Computed values

beta-Ga2O3, Ge-Al pair (Ge_Ga–Al_Ga) by HSE06 -> complex binding energy (Al_Ga^× + Ge_Ga^• ⇌ (Al_Ga-Ge_Ga)^•, energy cost of separating the pair) 0.01 eV